First-principles data

At the HSE06 on r2SCAN geometries level, an H atom (of a hydroxyl; nearest O at 0.974 and 2.37 Å; its O has Ga at 1.95 Å (which has 4 O), In at 2.29 Å (6 O)) at interstitial H (charge -1; as a hydroxyl; nearest metals Ga at 2.4 Å, In at 2.5 Å, Zn at 2.6 Å, In at 2.7 Å and Zn at 2.7 Å) in a-InGaZnO4 obtained at a quenching rate of 270 K ps⁻¹ (remark: such values missed their lab check, which had only other elements; a learned potential made the glass; it may ionize in a larger cell; metals trap two of the electrons, and in HSE06 such forms are almost never as stable as charge +1; includes a lasting rearrangement of the glass) shows a ²H quadrupole coupling C_Q (eQV_zz/h) of 0.275 MHz and a η_Q of 0.06.